Computed values

Crystal; Space group; Case; Functional; Remark; ΔE_sub [eV]
Ga2SiTe; I-42d; P_Si, sublattice concentration 1/8; MACE-MPA-0 (machine-learned potential); -; -1.04
SrCuAs; I4_1md; Lu_Sr, sublattice concentration 1/10; r2SCAN+SOC; doubtful: it includes the strain energy of another functional's geometry; 0.53